PET-OMAD-S+D3(BJ) (machine-learned potential) run on rhombohedral GeI3 (R-3), (10-10) in-plane biaxial strain of +3%, no out-of-plane cell relaxation finished: E_strain = 5.232 meV/atom, half-trace of the in-plane stress tensor (compression negative) = 0.690 GPa
DFT-r2SCAN run on monoclinic ordered Cs0.5Rb0.5Ag3Te2 (C2/m), +1.6% strain along [001], no Poisson relaxation finished: E_strain = 0.769 meV/atom, uniaxial stress σ (positive in tension) = 0.393 GPa
PET-MAD-S 1.6 (machine-learned potential) run on rhombohedral ordered Cd0.5Zn0.5S0.5Se0.5 (R3m), under +3.38% shear between [1-100] and [0001] finished: E_strain = 1.530 meV/atom, σ_shear = 0.605 GPa
PET-OMat-S (machine-learned potential) run on tetragonal N3Ti2Y (I4/mmm), biaxial ε_∥ = -1%, (001) plane finished: E_strain = 3.377 meV/atom, half-trace of the in-plane stress tensor (compression negative) = -4.891 GPa
DFT-r2SCAN run on indium monoselenide, 2D slab, uniaxial strain ε_xx = +0.8%, x ∥ shortest lattice vector finished: E_strain = 0.350 meV/atom, 2D uniaxial stress σ (positive in tension) = 0.418 N/m
DFT-r2SCAN run on rhombohedral In3S6Sc (R-3), biaxial ε_∥ = +0.5%, (10-10) plane finished: E_strain = 0.393 meV/atom, half-trace of the in-plane stress tensor (compression negative) = 0.620 GPa
DFT-r2SCAN run on rhombohedral MgO8Pd4 (R-3m), under +2.4% shear between [11-20] and [1-100] finished: E_strain = -16.81 meV/atom, σ_shear = -3.350 GPa
vdW-DF-cx run on trigonal Ca2Cl6Pb (P-31m), biaxial ε_∥ = +0.75%, (0001) plane finished: E_strain = 0.456 meV/atom, half-trace of the in-plane stress tensor (compression negative) = 0.335 GPa
DFT-r2SCAN run on Ruddlesden-Popper strontium orthostannate (I4/mmm), uniaxial [110] strain of -2% finished: E_strain = 3.332 meV/atom, uniaxial stress σ (positive in tension) = -3.421 GPa
PET-OMAD-S (machine-learned potential) run on orthorhombic nickel trialuminide (Pmmm), (010) in-plane biaxial strain of -2.4%, no out-of-plane cell relaxation finished: E_strain = 14.22 meV/atom, half-trace of the in-plane stress tensor (compression negative) = -7.317 GPa
vdW-DF-cx run on tetragonal N2NbTi (P4/mmm), biaxial ε_∥ = +1.6%, (001) plane (remark: doubtful) finished: E_strain = 10.98 meV/atom
DFT-PBEsol run on monoclinic CdSn5Te6 (C2/m), uniaxial [010] strain of +1% finished: E_strain = 0.393 meV/atom, uniaxial stress σ (positive in tension) = 0.467 GPa
optPBE-vdW run on HfZrSe10 (Amm2), -3.6% biaxial strain in the (001) plane finished: E_strain = 27.44 meV/atom, half-trace of the in-plane stress tensor (compression negative) = -4.686 GPa
PET-OMAD-S (machine-learned potential) run on monoclinic AgBiCuK4Sb (Cm), uniaxial [001] strain of +1% finished: E_strain = 0.180 meV/atom, uniaxial stress σ (positive in tension) = 0.176 GPa
MEAM (force field) run on fcc iridium, biaxial ε_∥ = +3%, (110) plane finished: E_strain = 57.76 meV/atom, half-trace of the in-plane stress tensor (compression negative) = 20.66 GPa
EAM (force field) run on tetragonal Co2CuZr3 (P4/mmm), biaxial ε_∥ = -0.5%, (001) plane finished: E_strain = 0.271 meV/atom, half-trace of the in-plane stress tensor (compression negative) = -0.447 GPa
PET-OMat-S (machine-learned potential) run on hexagonal indium nitride, under +3.38% shear between [1-100] and [11-20] finished: E_strain = 3.238 meV/atom, σ_shear = 1.899 GPa
DFT-PBEsol run on bronze-phase titanium dioxide, +1% strain along [100], no Poisson relaxation finished: E_strain = 0.887 meV/atom, uniaxial stress σ (positive in tension) = 2.868 GPa
Stillinger-Weber (force field) run on trigonal ordered Cd0.75Zn0.25S0.75Te0.25 (P3m1), +2% strain along [11-20], no Poisson relaxation finished: E_strain = 3.612 meV/atom, uniaxial stress σ (positive in tension) = 2.215 GPa
PET-OMAD-S (machine-learned potential) run on orthorhombic BaCaCdSb2 (Cmc2_1), +3% strain along [100], no Poisson relaxation finished: E_strain = 6.804 meV/atom, uniaxial stress σ (positive in tension) = 2.203 GPa
SevenNet-0 (machine-learned potential) run on trigonal ordered TiW0.5Mo0.5Co4 (P3m1), under +5.4% shear between [0001] and [1-100] finished: E_strain = 2.288 meV/atom, σ_shear = 1.216 GPa
MACE-MPA-0 (machine-learned potential) run on O'3-sodium nickel oxide (C2/m), biaxial ε_∥ = -0.75%, (001) plane finished: E_strain = 1.185 meV/atom, half-trace of the in-plane stress tensor (compression negative) = -2.505 GPa
r2SCAN+D3(BJ) run on trigonal Ga3Ge2O14Sr3Ta (P321), biaxial ε_∥ = +2%, (0001) plane finished: E_strain = 5.348 meV/atom, half-trace of the in-plane stress tensor (compression negative) = 3.094 GPa
PET-OMat-S (machine-learned potential) run on rhombohedral ordered AlAs0.75Sb0.25 (R3m), +2% strain along [0001], no Poisson relaxation finished: E_strain = 3.868 meV/atom, uniaxial stress σ (positive in tension) = 2.439 GPa
rVV10 run on triclinic C8H7ClO2Ru (P-1), biaxial ε_∥ = +2%, (001) plane (remark: doubtful: the cell isn't fully relaxed) finished: E_strain = 0.449 meV/atom, half-trace of the in-plane stress tensor (compression negative) = 0.333 GPa
SevenNet-l3i5 (machine-learned potential) run on rhombohedral Ge2Si3Sn2 (R3m), biaxial ε_∥ = -0.8%, (0001) plane finished: E_strain = 1.195 meV/atom, half-trace of the in-plane stress tensor (compression negative) = -0.951 GPa
EAM (force field) run on orthorhombic Ag5Au5Pt2 (Pmmm), uniaxial [010] strain of +1% finished: E_strain = 0.301 meV/atom, uniaxial stress σ (positive in tension) = 0.587 GPa
DFT-PBEsol run on LaCuAg3Si2 (Amm2), +3% biaxial strain in the (001) plane (remark: doubtful) finished: E_strain = 10.35 meV/atom
PET-OMAD-S (machine-learned potential) run on monoclinic BCuSSe (Cc), (100) in-plane biaxial strain of +1.6%, no out-of-plane cell relaxation finished: E_strain = 6.105 meV/atom, half-trace of the in-plane stress tensor (compression negative) = 3.939 GPa
PET-OMat-S (machine-learned potential) run on tetragonal Fe2SiZn (P4/mmm), uniaxial [001] strain of +1.5% finished: E_strain = 0.634 meV/atom, uniaxial stress σ (positive in tension) = 1.213 GPa
PET-OMat-S (machine-learned potential) run on tetragonal La3Ni2S6 (I4/mmm), biaxial ε_∥ = -1.2%, (001) plane finished: E_strain = 3.139 meV/atom, half-trace of the in-plane stress tensor (compression negative) = -1.956 GPa
GFN1-xTB (tight binding) run on alpha-Ga4GeO8, uniaxial [010] strain of -3% finished: E_strain = 5.377 meV/atom, uniaxial stress σ (positive in tension) = -4.614 GPa